Computed values

| crystal | case | functional | remark | out-of-plane IR intensity per cell [km/mol] |
|---|---|---|---|---|
| OH-terminated amorphous SiO2 (4.1 OH nm⁻²) | band of the bend of CH bonded to two C and Ru (mixed with the C-C stretch of CH bonded to two C and Ru; the 3rd highest in wavenumber of 4 such; 2 modes per cell) at the reacting site before the step O-H* + O-Ru(C5H5)* → (O)2Ru* + CpH (earlier: RuCp2 binds at O-H and loses Cp as CpH), 1.5 nm² supercell | DFT (PBEsol) | not checked against measurements; one small patch, and a learned potential made the glass | 8.0 |
| β-Si3N4(0001) with surface densities of 6.0 nm⁻² for NH2 and 6.0 nm⁻² for NH | band of the antisymmetric C-H stretch of CH2 bonded to C and N (mixed with the C-H stretch of CH3 bonded to N; 2 modes per cell) at the reacting site after the step N-Hf(NH2)(NEtMe)2* + NH3 → N-Hf(NH2)2(NEtMe)* + HNEtMe (earlier: Hf(NEtMe)4 binds at N-H and loses NEtMe as HNEtMe, then NH3 replaces the grafted group's NEtMe with NH2, releasing HNEtMe), 1.5 nm² supercell | rev-vdW-DF2 | not checked against measurements; the product may have lower forms | 66 |
| Si(110) slab with H atoms on the remaining surface sites | band of the rock of BH2 bonded to two Ge (mixed with the twist of BH2 bonded to two Ge; one mode per cell) at the reacting site after the step B2H6(g) → BH3* + BH3(g) (at two bonded surface atoms (bare Ge and bare Ge)), 1.3 nm² supercell | r2SCAN+rVV10 | not checked against measurements; the product may have lower forms | 0.7 |
| OH-terminated amorphous InGaZnO4 (6.9 OH nm⁻²) | band of the O-H stretch of OH bonded to Ga (one mode per cell) at the reacting site before the step O-H* + O-Si(SiCl3)Cl2* → (O)2Si(SiCl3)Cl* + HCl (earlier: Si2Cl6 binds at O-H and loses Cl as HCl; SiCl3 = trichlorosilyl), 1.2 nm² supercell | rev-vdW-DF2 | not checked against measurements; one small patch, and a learned potential made the glass | 3.0 |